DFT results

At the r2SCAN level, AgScZn₂ (F4̄3m) shows a resistivity at 300 K of 21.9 μΩ cm. At the r2SCAN level, RuTi₃ (Immm) shows a resistivity at 300 K of 43.6 μΩ cm. According to PBEsol, CHfNNb (I4₁md) has a resistivity at 300 K of 27.1 μΩ cm. At the r2SCAN level, V3C (Cmcm) shows a resistivity at 300 K of 20.3 μΩ cm.